Relaxed structures from a DFT study of these cases:
- a Ga dangling bond (backed by three N) with added O near the interface of Al2SiO5 on GaN(0001)
- a Ga dangling bond (backed by three N) near the interface of Al2SiO5 on GaN(0001)

They can include metastable forms and reference structures, such as a clean host or a free molecule. Learned potentials proposed many of the starting structures, and made any amorphous part.

A periodic cell (Al30Ga75H3N75O77Si15, net moment 1 μB), relaxed in r2SCAN:
275
Lattice="11.4785 0 0 -0.4415 11.47 0 0.5053 -0.5656 23.5528" pbc="T T T"
N 3.59 0.926 0.015
N 0.458 1.667 0.028
N 10.274 7.853 0.037
N 0.997 10.14 0.024
N 2.686 3.964 0.063
N 8.064 5.558 0.065
N 7.237 8.605 0.055
N 9.382 10.875 0.065
Ga 8.465 0.733 0.49
Ga 5.388 1.496 0.48
Ga 7.563 3.738 0.535
Ga 3.633 7.541 0.512
Ga 10.681 3.012 0.618
Ga 4.496 4.518 0.564
Ga 1.404 5.297 0.596
Ga 9.872 6.007 0.578
Ga 6.685 6.824 0.617
Ga 0.58 8.335 0.63
Ga 5.847 9.84 0.554
Ga 2.82 10.557 0.572
Ga 2.236 2.193 0.662
Ga 8.941 9.086 0.713
Ga -0.329 11.386 0.695
N 8.474 0.695 2.471
N 5.4 1.449 2.466
N 7.597 3.745 2.504
N 4.509 4.503 2.538
N 9.824 6.044 2.544
N 3.616 7.567 2.517
N 5.848 9.887 2.522
N 2.76 10.623 2.542
N 2.293 2.197 2.593
N 10.688 2.987 2.571
N 1.424 5.301 2.555
N 6.721 6.813 2.574
N 0.561 8.338 2.569
N 8.949 9.106 2.629
N -0.343 11.385 2.618
Ga 5.833 3.235 3.148
Ga 6.719 0.194 3.157
Ga 3.647 0.931 3.176
Ga 0.528 1.711 3.226
Ga 8.912 2.475 3.16
Ga 2.747 4.005 3.169
Ga 11.141 4.775 3.191
Ga 8.048 5.529 3.164
Ga 4.943 6.293 3.156
Ga 1.884 7.066 3.209
Ga 10.274 7.817 3.21
Ga 7.157 8.597 3.189
Ga 4.081 9.344 3.16
Ga 1.005 10.12 3.215
Ga 9.352 10.905 3.208
N 6.729 0.189 5.124
N 3.64 0.941 5.145
N 8.927 2.47 5.122
N 5.84 3.237 5.112
N 2.747 4.004 5.132
N 11.146 4.772 5.141
N 8.052 5.528 5.125
N 4.95 6.297 5.119
N 7.16 8.599 5.144
N 4.078 9.357 5.133
N 0.542 1.711 5.176
N 1.872 7.071 5.161
N 10.266 7.834 5.159
N 0.991 10.129 5.172
N 9.366 10.901 5.155
Ga 11.572 -0.073 5.8
Ga 8.49 0.699 5.792
Ga 5.407 1.463 5.765
Ga 2.317 2.228 5.781
Ga 10.689 2.994 5.771
Ga 7.604 3.745 5.759
Ga 4.516 4.517 5.756
Ga 1.433 5.28 5.778
Ga 9.817 6.043 5.766
Ga 6.715 6.802 5.751
Ga 3.647 7.571 5.779
Ga 0.551 8.343 5.8
Ga 8.928 9.109 5.775
Ga 5.84 9.873 5.771
Ga 2.762 10.627 5.792
N 5.407 1.467 7.724
N 10.701 3 7.721
N 7.611 3.737 7.717
N 4.516 4.518 7.711
N 1.439 5.289 7.729
N 9.828 6.046 7.711
N 6.714 6.798 7.7
N 3.65 7.568 7.735
N 8.93 9.111 7.727
N 5.84 9.874 7.732
N 11.563 -0.069 7.766
N 8.505 0.694 7.751
N 2.32 2.233 7.753
N 0.551 8.359 7.757
N 2.757 10.626 7.781
Ga 3.652 0.961 8.347
Ga 8.053 5.537 8.32
Ga 7.166 8.572 8.349
Ga 6.733 0.191 8.357
Ga 0.535 1.728 8.362
Ga 8.951 2.485 8.379
Ga 5.836 3.263 8.362
Ga 2.765 4.036 8.386
Ga 11.154 4.78 8.363
Ga 4.964 6.282 8.393
Ga 1.882 7.071 8.372
Ga 10.247 7.831 8.355
Ga 4.097 9.325 8.383
Ga 0.965 10.144 8.389
Ga 9.359 10.871 8.425
N 8.068 5.54 10.246
N 6.732 0.201 10.3
N 0.54 1.74 10.304
N 8.977 2.487 10.342
N 5.825 3.268 10.312
N 11.172 4.792 10.312
N 4.956 6.269 10.344
N 1.873 7.096 10.305
N 10.251 7.836 10.29
N 7.15 8.555 10.274
N 3.655 0.949 10.354
N 2.765 4.053 10.358
N 4.087 9.314 10.391
N 0.965 10.186 10.418
N 9.351 10.852 10.42
Ga 2.78 10.613 10.761
Ga 5.437 1.476 10.919
Ga 2.302 2.262 10.87
Ga 7.616 3.784 10.88
Ga 9.811 6.06 10.886
Ga 6.731 6.781 10.945
Ga 0.523 8.342 10.901
Ga 5.892 9.861 10.926
Ga 11.528 -0.001 11.036
Ga 8.483 0.704 10.966
Ga 10.732 3.031 10.992
Ga 1.438 5.339 10.973
Ga 8.891 9.035 11.031
Ga 4.527 4.525 11.083
Ga 3.629 7.505 11.07
O 2.32 2.153 12.722
O 7.586 3.717 12.721
O 9.751 5.641 12.707
O 6.78 6.286 12.705
O 0.52 8.242 12.689
O 8.67 8.408 12.724
O 6.246 9.969 12.676
O 11.265 0.609 12.794
O 8.409 0.953 12.832
O 5.493 1.662 12.794
O 3.571 7.004 12.806
O 11.185 3.239 12.87
O 4.255 4.073 12.936
O 1.226 5.492 12.87
Al 7.17 2.123 13.415
Al 0.737 1.91 13.533
Al 11.153 4.9 13.484
O 3.768 9.929 13.49
Al 3.91 2.073 13.613
Al 8.163 5.351 13.561
O 9.639 9.981 13.719
Al 9.762 0.208 13.795
Al 2.349 6.479 13.875
Si 5.378 9.797 14.002
Si 0.51 8.63 14.217
Al 6.328 6.917 14.354
O 1.255 10.075 14.403
O 3.35 0.689 14.505
Si 4.385 4.568 14.496
Al 8.951 8.503 14.549
Si 2.795 10.588 14.607
O 8.054 6.901 14.719
O 5.507 8.355 14.683
O 8.809 4.358 14.872
O 5.673 5.378 14.893
O 1.484 7.527 14.995
O 10.669 8.058 15.018
O 7.06 2.265 15.079
O 4.095 3.062 15.144
O 3.075 5.37 15.13
O 5.707 10.953 15.071
O 0.874 1.771 15.212
O 11.224 5.247 15.245
O 9.76 0.881 15.356
Si 9.807 4.743 16.01
O 8.364 9.403 15.96
O 3.395 10.244 16.108
Al 11.47 6.905 16.307
Al 1.06 0.846 16.604
Si 6.666 2.401 16.579
Al 5.549 -0.396 16.695
Al 9.506 1.388 16.933
O 5.293 1.499 16.881
Al 3.607 2.441 16.855
O 10.144 3.39 16.893
O 9.68 6.102 16.913
Al 2.775 5.101 16.997
O 0.711 10.604 16.95
O 1.811 3.527 17.068
O 6.641 3.867 17.193
O 1.405 6.221 17.317
O 2.671 1.015 17.384
O 7.794 1.599 17.514
Si 8.109 9.726 17.481
O 11.224 8.116 17.591
Al 2.628 10.704 17.642
O 4.062 3.956 17.726
O 3.814 6.663 17.737
O 6.635 6.731 17.703
O 6.496 10.178 17.663
Al 0.248 3.274 17.762
O 11.299 1.423 17.891
O 9.406 -0.303 17.994
Al 8.391 6.715 18.094
Si 0.35 9.467 18.079
Al 2.264 7.355 18.419
O 8.473 8.471 18.44
O 1.984 9.141 18.373
O 4.229 10.881 18.354
Si 5.271 6.919 18.527
Al 5.618 4.129 18.572
Al 10.651 0.172 19.198
O 11.31 4.111 19.241
O 8.787 5.322 19.222
Al 5.522 10.088 19.216
O 5.026 8.338 19.292
O 11.167 10.246 19.292
Al 7.53 1.729 19.363
O 9.14 2.556 19.451
O 6.194 2.825 19.615
O 5.362 5.602 19.559
Si 9.716 4.113 19.663
O 7.19 0.048 19.928
O 2.045 6.949 20.038
O 10.634 0.91 20.878
O 5.381 10.053 21.084
O 1.755 -0.363 21.289
O 7.629 1.95 21.334
O 1.396 2.563 21.269
O 10.05 3.841 21.299
O 2.32 4.725 21.285
O 9.382 7.325 21.258
O 2.94 9.057 21.347
O 8.063 9.83 21.336
O 4.595 2.602 21.396
O 0.249 6.019 21.446
O 6.36 7.494 21.35
O 0.245 8.646 21.436
Al 9.403 2.153 21.522
Si 6.222 2.93 21.497
Al 0.43 4.233 21.494
O 6.688 4.471 21.486
Al 5.663 5.874 21.487
Si 2.425 6.352 21.473
O 4.051 6.695 21.487
Al 4.621 8.455 21.492
Si 6.796 10.804 21.472
Al 0.8 0.985 21.715
Al 7.929 8.126 21.724
Al 3.03 3.199 21.767
Si 10.866 7.322 21.827
Si 1.528 9.598 21.796
H 4.047 0.359 22.547
H 8.528 4.997 22.598
H 9.886 10.23 22.599
N 7.197 -0.34 23.248
N 2.309 6.524 23.348
N 9.455 1.939 23.418
N 6.304 2.694 23.408
N 11.683 4.171 23.473
N 5.467 5.717 23.516
N 4.634 8.744 23.478

A periodic cell (Al30Ga75H3N75O77Si15, charge -1), relaxed in r2SCAN:
275
Lattice="11.4785 0 0 -0.4415 11.47 0 0.5053 -0.5656 23.5528" pbc="T T T"
N 3.578 0.922 0.029
N 7.23 8.608 0.015
N 0.988 10.129 0.046
N 0.456 1.663 0.061
N 2.69 3.964 0.075
N 8.064 5.556 0.072
N 10.279 7.843 0.061
N 9.373 10.874 0.072
Ga 8.446 0.726 0.495
Ga 5.375 1.496 0.497
Ga 7.556 3.74 0.549
Ga 3.626 7.532 0.53
Ga 5.841 9.829 0.548
Ga 10.674 3.011 0.634
Ga 4.497 4.52 0.584
Ga 1.399 5.29 0.611
Ga 9.872 5.997 0.597
Ga 6.689 6.835 0.612
Ga 2.815 10.551 0.588
Ga 2.235 2.195 0.683
Ga 0.58 8.324 0.657
Ga 8.925 9.078 0.707
Ga -0.338 11.378 0.717
N 8.465 0.698 2.478
N 5.392 1.456 2.478
N 7.59 3.756 2.516
N 3.614 7.57 2.533
N 5.844 9.888 2.518
N 2.291 2.203 2.607
N 10.685 2.994 2.583
N 4.505 4.511 2.555
N 1.421 5.303 2.571
N 9.821 6.047 2.561
N 6.719 6.823 2.574
N 0.559 8.339 2.588
N 8.943 9.108 2.627
N 2.759 10.626 2.552
N -0.347 11.387 2.634
Ga 6.708 0.193 3.166
Ga 3.64 0.935 3.197
Ga 0.525 1.716 3.24
Ga 8.907 2.483 3.165
Ga 5.827 3.239 3.165
Ga 2.744 4.01 3.194
Ga 11.138 4.78 3.213
Ga 8.042 5.542 3.183
Ga 4.946 6.302 3.176
Ga 1.882 7.069 3.232
Ga 10.27 7.825 3.226
Ga 7.153 8.605 3.202
Ga 4.081 9.349 3.18
Ga 1.006 10.121 3.233
Ga 9.347 10.906 3.219
N 6.714 0.197 5.127
N 8.925 2.493 5.117
N 5.833 3.247 5.124
N 8.047 5.552 5.146
N 4.954 6.314 5.14
N 4.081 9.37 5.148
N 3.631 0.95 5.155
N 0.543 1.724 5.18
N 2.744 4.012 5.153
N 11.143 4.785 5.16
N 1.87 7.083 5.179
N 10.268 7.849 5.173
N 7.16 8.615 5.153
N 0.997 10.134 5.177
N 9.365 10.912 5.163
Ga 11.587 -0.064 5.808
Ga 8.476 0.72 5.774
Ga 5.391 1.472 5.786
Ga 2.314 2.232 5.816
Ga 10.69 3 5.786
Ga 7.598 3.761 5.766
Ga 4.513 4.531 5.776
Ga 1.433 5.293 5.802
Ga 9.819 6.062 5.789
Ga 6.714 6.832 5.789
Ga 3.643 7.588 5.803
Ga 0.553 8.361 5.835
Ga 8.926 9.119 5.796
Ga 5.84 9.882 5.806
Ga 2.76 10.637 5.826
N 8.484 0.737 7.707
N 5.384 1.484 7.736
N 10.703 3.01 7.73
N 7.6 3.766 7.717
N 4.511 4.543 7.726
N 1.44 5.307 7.747
N 9.832 6.076 7.734
N 6.717 6.85 7.749
N 3.644 7.592 7.747
N 8.937 9.131 7.744
N 11.596 -0.056 7.751
N 2.318 2.236 7.781
N 0.559 8.383 7.789
N 5.85 9.884 7.767
N 2.758 10.638 7.789
Ga 8.051 5.56 8.32
Ga 6.726 0.221 8.357
Ga 3.641 0.947 8.427
Ga 0.53 1.726 8.408
Ga 8.943 2.509 8.371
Ga 5.824 3.274 8.37
Ga 2.758 4.038 8.403
Ga 11.156 4.79 8.37
Ga 4.95 6.314 8.407
Ga 1.887 7.092 8.409
Ga 10.265 7.866 8.395
Ga 7.194 8.624 8.435
Ga 4.084 9.354 8.438
Ga 9.369 10.936 8.354
Ga 0.988 10.17 8.478
N 8.064 5.563 10.242
N 6.722 0.244 10.283
N 0.517 1.722 10.345
N 8.959 2.537 10.327
N 5.813 3.289 10.317
N 11.168 4.8 10.315
N 1.888 7.102 10.34
N 9.336 10.981 10.254
N 3.641 0.937 10.408
N 2.751 4.051 10.366
N 4.953 6.3 10.356
N 10.273 7.864 10.351
N 7.235 8.625 10.433
N 4.101 9.326 10.384
N 0.985 10.191 10.469
Ga 8.478 0.748 10.919
Ga 5.415 1.487 10.943
Ga 2.278 2.243 10.894
Ga 7.599 3.805 10.868
Ga 9.814 6.071 10.854
Ga 6.734 6.806 10.915
Ga 10.722 3.029 10.992
Ga 1.435 5.341 10.982
Ga 0.557 8.371 10.98
Ga 9.037 9.215 11.049
Ga 5.863 9.917 10.959
Ga 11.476 -0.085 11.137
Ga 4.51 4.545 11.059
Ga 3.644 7.555 11.114
Ga 2.805 10.595 11.107
O 9.921 9.828 12.555
O 7.623 3.719 12.716
O 9.73 5.754 12.694
O 6.765 6.285 12.669
O 5.903 10.315 12.693
O 8.414 0.881 12.807
O 5.501 1.763 12.813
O 2.248 2.212 12.755
O 0.849 8.138 12.779
O 11.198 0.627 12.854
O 11.106 3.301 12.879
O 4.203 4.132 12.916
O 1.196 5.506 12.878
O 3.602 7.051 12.875
O 3.143 10.247 12.886
Al 7.214 2.102 13.398
Al 0.629 1.955 13.54
Al 11.104 4.962 13.488
Al 8.154 5.351 13.518
Al 9.689 -0.248 13.629
Al 3.886 2.19 13.578
Al 2.217 6.656 13.823
O 8.021 9.774 14.085
Si 0.494 8.758 14.212
Si 6.372 9.918 14.154
Al 6.254 6.947 14.264
Si 2.723 10.726 14.35
O 1.124 10.236 14.437
O 3.391 0.817 14.533
Si 4.274 4.68 14.463
O 8.011 6.922 14.618
O 5.731 8.518 14.63
O 8.852 4.442 14.85
O 5.564 5.481 14.894
O 10.572 8.317 14.911
Al 8.804 8.433 14.97
O 7.207 2.274 15.074
O 4.058 3.167 15.124
O 2.961 5.464 15.101
O 1.391 7.65 15.104
O 0.746 1.862 15.229
O 11.177 5.45 15.23
O 6.035 11.059 15.227
O 9.851 0.295 15.332
O 3.429 10.256 15.826
Si 9.785 4.886 16.029
Al 11.527 6.981 16.311
Al 0.982 0.812 16.517
O 8.543 9.021 16.541
Al 5.511 -0.387 16.629
Si 6.72 2.358 16.553
O 5.303 1.501 16.816
Al 3.574 2.442 16.775
Al 9.394 0.819 16.862
O 10.182 3.623 16.935
O 9.562 6.252 16.899
O 0.699 10.574 16.91
Al 2.747 5.097 16.97
O 1.804 3.525 17.055
O 2.635 0.984 17.246
O 6.688 3.804 17.215
O 1.391 6.232 17.345
Al 2.586 10.647 17.385
O 7.822 1.476 17.485
O 11.16 8.149 17.595
Al 11.695 3.256 17.702
O 4.059 3.936 17.69
O 3.818 6.629 17.713
O 6.631 6.746 17.747
O 11.179 1.344 17.803
O 6.488 10.042 17.821
Si 8.058 9.541 17.93
Si 0.366 9.466 18.073
Al 8.369 6.682 18.223
O 4.16 10.802 18.197
O 8.912 11.021 18.232
O 2.004 9.106 18.261
Al 2.303 7.34 18.423
Si 5.246 6.886 18.549
Al 5.604 4.085 18.551
O 8.341 8.336 18.975
O 8.831 5.259 19.238
Al 5.374 10.05 19.227
Al 10.698 0.201 19.252
O 11.365 3.997 19.282
O 4.908 8.288 19.326
O 11.247 10.286 19.291
Al 7.531 1.706 19.36
O 9.145 2.497 19.479
O 6.199 2.805 19.613
Si 9.755 4.039 19.649
O 5.342 5.557 19.556
O 7.072 0.072 19.951
O 2.047 6.951 20.038
O 10.66 0.908 20.92
O 5.327 10.027 21.086
O 1.761 -0.372 21.329
O 1.421 2.54 21.295
O 10.063 3.819 21.304
O 2.318 4.708 21.28
O 9.386 7.275 21.308
O 6.339 7.476 21.34
O 8.025 9.861 21.335
O 7.629 1.943 21.354
O 4.6 2.586 21.401
O 2.914 9.027 21.362
Al 9.4 2.144 21.542
Si 6.226 2.917 21.507
Al 0.439 4.207 21.478
O 6.681 4.461 21.49
Al 5.648 5.856 21.501
O 0.289 6.018 21.466
Si 2.393 6.338 21.48
O 4.03 6.661 21.502
Al 4.594 8.416 21.503
O 0.223 8.645 21.452
Si 6.737 10.807 21.471
Al 7.923 8.13 21.642
Al 0.818 0.979 21.759
Al 3.041 3.193 21.781
Si 1.514 9.584 21.824
Si 10.872 7.305 21.858
H 4.034 0.358 22.561
H 8.54 4.999 22.604
H 9.883 10.234 22.605
N 7.165 -0.343 23.25
N 9.447 1.934 23.436
N 6.299 2.693 23.421
N 2.303 6.514 23.365
N 11.682 4.163 23.477
N 5.467 5.714 23.526
N 4.621 8.732 23.484

A periodic cell (Al30Ga75H3N75O77Si15, net moment 1 μB), relaxed in r2SCAN:
275
Lattice="11.4785 0 0 -0.4415 11.47 0 0.5053 -0.5656 23.5528" pbc="T T T"
N 3.582 0.927 0.029
N 7.234 8.612 0.017
N 0.992 10.135 0.044
N 0.461 1.669 0.066
N 2.693 3.969 0.076
N 8.067 5.56 0.074
N 10.282 7.849 0.062
N 9.377 10.879 0.074
Ga 8.451 0.731 0.496
Ga 5.378 1.5 0.496
Ga 7.56 3.745 0.549
Ga 3.628 7.534 0.53
Ga 5.845 9.833 0.549
Ga 10.678 3.016 0.636
Ga 4.5 4.524 0.582
Ga 1.404 5.297 0.611
Ga 9.874 6.003 0.596
Ga 6.691 6.839 0.611
Ga 2.817 10.557 0.587
Ga 2.239 2.2 0.683
Ga 0.584 8.33 0.654
Ga 8.928 9.084 0.706
Ga -0.335 11.383 0.716
N 8.466 0.704 2.479
N 5.394 1.461 2.477
N 7.591 3.76 2.517
N 3.613 7.574 2.532
N 5.845 9.894 2.519
N 2.293 2.209 2.608
N 10.686 2.999 2.585
N 4.506 4.515 2.553
N 1.422 5.309 2.571
N 9.822 6.053 2.561
N 6.719 6.827 2.574
N 0.56 8.345 2.587
N 8.943 9.115 2.628
N 2.758 10.632 2.551
N -0.346 11.393 2.635
Ga 6.709 0.2 3.162
Ga 3.642 0.941 3.19
Ga 0.527 1.722 3.236
Ga 8.907 2.488 3.163
Ga 5.828 3.245 3.161
Ga 2.746 4.016 3.188
Ga 11.139 4.787 3.208
Ga 8.043 5.546 3.176
Ga 4.945 6.306 3.169
Ga 1.881 7.075 3.228
Ga 10.27 7.831 3.22
Ga 7.153 8.61 3.196
Ga 4.08 9.354 3.171
Ga 1.005 10.127 3.227
Ga 9.347 10.913 3.214
N 6.715 0.204 5.127
N 8.923 2.497 5.12
N 5.832 3.254 5.123
N 2.743 4.02 5.149
N 8.046 5.556 5.142
N 4.949 6.318 5.134
N 4.077 9.375 5.141
N 3.633 0.957 5.151
N 0.542 1.733 5.181
N 11.142 4.793 5.157
N 1.867 7.09 5.178
N 10.265 7.856 5.171
N 7.156 8.62 5.152
N 0.994 10.142 5.176
N 9.364 10.92 5.162
Ga 11.584 -0.055 5.797
Ga 8.477 0.725 5.771
Ga 5.392 1.479 5.778
Ga 2.317 2.24 5.803
Ga 10.686 3.01 5.774
Ga 7.596 3.766 5.759
Ga 4.511 4.537 5.768
Ga 1.432 5.3 5.793
Ga 9.816 6.068 5.777
Ga 6.709 6.832 5.771
Ga 3.642 7.594 5.793
Ga 0.55 8.367 5.824
Ga 8.923 9.127 5.781
Ga 5.833 9.89 5.789
Ga 2.761 10.645 5.809
N 8.486 0.739 7.718
N 5.385 1.49 7.733
N 10.697 3.025 7.725
N 7.597 3.769 7.715
N 4.507 4.548 7.723
N 1.436 5.314 7.743
N 9.826 6.083 7.728
N 6.707 6.844 7.733
N 3.639 7.597 7.742
N 8.927 9.142 7.739
N 11.591 -0.042 7.751
N 2.321 2.247 7.774
N 0.55 8.391 7.786
N 5.836 9.895 7.754
N 2.757 10.648 7.775
Ga 6.721 0.225 8.347
Ga 8.046 5.564 8.309
Ga 9.37 10.938 8.345
Ga 3.641 0.954 8.412
Ga 0.534 1.751 8.37
Ga 8.94 2.517 8.363
Ga 5.821 3.281 8.361
Ga 2.757 4.049 8.395
Ga 11.152 4.804 8.359
Ga 4.942 6.317 8.399
Ga 1.882 7.098 8.393
Ga 10.251 7.872 8.371
Ga 7.168 8.62 8.382
Ga 4.073 9.36 8.422
Ga 0.993 10.181 8.445
N 8.06 5.568 10.236
N 6.724 0.243 10.281
N 0.525 1.773 10.321
N 8.958 2.536 10.327
N 5.81 3.294 10.313
N 11.163 4.823 10.31
N 1.872 7.117 10.332
N 10.239 7.888 10.34
N 9.36 10.976 10.283
N 3.64 0.943 10.396
N 2.746 4.067 10.368
N 4.938 6.302 10.356
N 7.186 8.614 10.368
N 4.08 9.331 10.375
N 0.984 10.22 10.444
Ga 8.472 0.754 10.924
Ga 5.413 1.493 10.929
Ga 2.297 2.263 10.884
Ga 7.594 3.81 10.859
Ga 9.806 6.085 10.855
Ga 6.719 6.8 10.899
Ga 0.542 8.392 10.92
Ga 8.941 9.197 10.939
Ga 5.84 9.915 10.919
Ga 11.529 0.017 11.012
Ga 10.712 3.061 10.977
Ga 1.428 5.359 10.979
Ga 4.506 4.546 11.059
Ga 3.628 7.56 11.107
Ga 2.804 10.607 11.111
O 2.242 2.148 12.743
O 7.594 3.736 12.71
O 9.74 5.719 12.688
O 6.788 6.319 12.665
O 0.624 8.245 12.718
O 9.429 9.761 12.672
O 6.027 10.225 12.661
O 11.189 0.483 12.827
O 8.387 0.926 12.814
O 5.487 1.741 12.806
O 11.112 3.242 12.873
O 4.198 4.114 12.923
O 1.19 5.499 12.883
O 3.567 7.06 12.869
O 3.194 10.266 12.888
Al 7.177 2.134 13.404
Al 0.62 1.864 13.516
Al 11.105 4.916 13.492
Al 8.161 5.346 13.511
Al 3.875 2.147 13.582
Al 9.609 -0.131 13.688
Al 2.285 6.525 13.873
Si 0.531 8.716 14.219
O 8.037 9.792 14.227
Si 6.348 9.887 14.164
Al 6.278 6.935 14.273
Si 2.759 10.699 14.369
Si 4.333 4.621 14.479
O 1.182 10.177 14.463
O 3.387 0.795 14.562
O 8.033 6.921 14.623
O 5.725 8.493 14.653
O 8.857 4.43 14.84
O 5.617 5.445 14.873
O 1.415 7.572 15.043
O 10.611 8.315 14.951
Al 8.854 8.393 15.034
O 7.188 2.283 15.078
O 4.11 3.116 15.13
O 3.019 5.4 15.126
O 0.748 1.783 15.2
O 11.184 5.413 15.234
O 6.009 11.054 15.196
O 9.795 0.395 15.352
O 3.468 10.232 15.841
Si 9.785 4.86 16.031
Al 11.539 6.946 16.315
Al 1.029 0.825 16.549
Si 6.733 2.365 16.568
O 8.58 9.021 16.578
Al 5.117 11.061 16.66
O 5.334 1.48 16.838
Al 3.635 2.4 16.789
Al 9.438 0.91 16.913
O 10.175 3.579 16.921
O 9.575 6.235 16.898
O 0.717 10.579 16.92
O 1.792 3.5 17.05
Al 2.759 5.056 16.998
O 6.68 3.817 17.213
O 2.672 0.973 17.269
O 1.413 6.215 17.333
Al 2.615 10.632 17.395
O 7.837 1.501 17.502
O 11.19 8.13 17.586
Al 11.691 3.262 17.723
O 4.062 3.904 17.705
O 3.835 6.607 17.711
O 6.649 6.755 17.731
O 11.202 1.349 17.821
O 6.5 10.07 17.801
Si 8.074 9.571 17.95
Si 0.385 9.454 18.068
O 9.366 -0.422 18.245
Al 8.377 6.694 18.231
O 4.178 10.798 18.212
O 2.023 9.093 18.25
Al 2.322 7.328 18.419
Si 5.265 6.887 18.54
Al 5.61 4.082 18.566
O 8.332 8.356 18.989
O 8.83 5.271 19.242
Al 5.392 10.051 19.238
Al 10.719 0.183 19.274
O 11.356 4.025 19.278
O 4.93 8.292 19.304
O 11.253 10.259 19.288
Al 7.54 1.707 19.38
O 9.152 2.51 19.487
O 6.203 2.8 19.617
O 5.361 5.562 19.55
Si 9.752 4.054 19.667
O 7.083 0.064 19.952
O 2.051 6.947 20.031
O 10.668 0.908 20.927
O 5.337 10.023 21.091
O 1.761 -0.368 21.323
O 1.421 2.548 21.297
O 10.069 3.827 21.315
O 2.322 4.713 21.283
O 9.391 7.276 21.307
O 6.342 7.482 21.341
O 8.037 9.865 21.342
O 7.634 1.941 21.355
O 4.603 2.589 21.404
O 2.918 9.029 21.36
Al 9.407 2.147 21.549
Si 6.228 2.919 21.516
Al 0.446 4.215 21.495
O 6.685 4.462 21.489
Al 5.654 5.86 21.504
O 0.298 6.025 21.47
Si 2.396 6.342 21.479
O 4.034 6.665 21.496
Al 4.597 8.419 21.518
O 0.227 8.649 21.452
Si 6.746 10.806 21.479
Al 7.928 8.133 21.645
Al 0.827 0.985 21.766
Al 3.045 3.197 21.782
Si 1.518 9.589 21.822
Si 10.876 7.31 21.859
H 4.037 0.365 22.561
H 8.542 5.003 22.606
H 9.886 10.24 22.608
N 7.169 -0.34 23.253
N 9.451 1.939 23.439
N 6.303 2.696 23.422
N 2.308 6.52 23.364
N 11.686 4.169 23.483
N 5.47 5.718 23.526
N 4.623 8.736 23.489
